Simulation summary

formula  space group  system  theory  result
alpha-quartz SiO2  P3221  Cr on Si's site, charge -1, spin 3/2, about C2 symmetry, nucleus: O with 2 Si at 1.61 to 1.62 Å, 3.76 Å from the atom with the most spin, mean of 2 alike  PBEsol on HSE06 geometries  a<sub>iso</sub>(¹⁷O) -0.63 MHz; axial component of the ¹⁷O hyperfine tensor, (A∥ − A<sub>iso</sub>)/2 -0.19 MHz; electric quadrupole interaction constant eQV_zz/h of O-17 -5.12 MHz; spin density integrated over the atom's Voronoi cell 0.001 electrons
monoclinic HfO<sub>2</sub>  P2<sub>1</sub>/c  Fe interstitial defect (Fe<sub>i</sub>), charge 0, spin 1, about C1 symmetry, nucleus: O with 1 Fe at 2.02 Å and 3 Hf at 2.11 to 2.17 Å, 2.02 Å from the atom with the most spin  HSE06  a<sub>iso</sub>(¹⁷O) -11.1 MHz; axial component of the ¹⁷O hyperfine tensor, (A∥ − A<sub>iso</sub>)/2 -3.27 MHz; electric quadrupole interaction constant eQV_zz/h of O-17 -1.61 MHz; η 0.74; spin density integrated over the atom's Voronoi cell 0.023 electrons; PAW-sphere s spin population of the atom 0.003 electrons